First-principles data

[rev-vdW-DF2] ordered W1.5Mo1.5Al [R32, #155], neutral molybdenum monovacancy (V_Mo), 32-atom cell: density of states within about 0.4 eV of the Fermi level = 0.509 states/eV per atom
[PBEsol+D3] CsZn2BO3Cl2 [R32]: elastic constant C33 = 27.69 GPa, elastic constant C44 = 5.00 GPa, Poisson's ratio (Hill average) = 0.358, longitudinal speed of sound in a polycrystal = 3.981 km/s, transverse speed of sound in a polycrystal = 1.870 km/s, elastic Debye temperature = 223.6 K
[HISS+SOC] (010)-oriented CdAg2SiS3Se surface [Cm, #8], 11.7 Å film: electron affinity = 4.07 eV
[SevenNet-l3i5 (machine-learned potential)] (110)-oriented Zn3Ni2Pd surface [P4/mmm, #123], 3.9 Å film: surface energy = 1.18 J/m²
[SevenNet-0 (machine-learned potential)] LaSbO4 [C2/c, #15]: shear modulus (Hill average) = 55.52 GPa, Young's modulus (Hill average) = 144.4 GPa, Poisson's ratio (Hill average) = 0.300, longitudinal speed of sound in a polycrystal = 5.570 km/s, transverse speed of sound in a polycrystal = 2.976 km/s, elastic Debye temperature = 407.4 K
[LDA] (001)-oriented Zr6NO2 surface [Pnnm, #58], 19.4 Å film (remark: doubtful: it includes the strain energy of another functional's geometry): surface energy = 2.16 J/m²
[PET-OMat-S (machine-learned potential)] NiRh2YSi2 [Imma, #74], platinum on the nickel site (Pt_Ni), 1 in 6: substitution energy = -0.31 eV
[r2SCAN+rVV10] PtLi2O3 [C2/m, #12]: volume = 9.2 Å³ per atom